{"compound": "Pd₂Y₂Ge", "space_group": "C2/c, monoclinic", "method": "DFT (r2SCAN)", "g(EF) [per eV per atom]": 0.33}